Formula & Space group & System & Theory & Remark & Result \\
\hline
SrYCuSe$_{3}$ & #11 & P on the Se site (next to 1 Cu), 1 out of 12 & DFT-r2SCAN & - & lattice parameter along the a axis 8.593 Å; unit-cell parameter b 4.054 Å; lattice parameter c 9.042 Å; average distance from the dopant site to its nearest neighbor 2.293 Å; relative change in volume per atom -0.067 % \\
Mg$_{5}$Au$_{6}$Ga & #12 & neutral missing Au atom (next to 6 Au, 2 Ga and 6 Mg), 24-site supercell & r2SCAN+rVV10 & doubtful & N(E) within ~0.4 eV of E$_{F}$ 0.318 states/eV per atom \\
In$_{10}$Sn$_{4}$Bi & #87 & neutral missing Sn atom, 30-atom supercell, referenced to the pure elements & DFT-PBEsol & doubtful & E$_{f}$ 0.1 eV \\
Pt2GeSn & Pmmn & (100) surface, 6.0 Å film & DFT-PBEsol & - & N(E) within ~0.2 eV of E$_{F}$ 0.377 states/eV per atom \\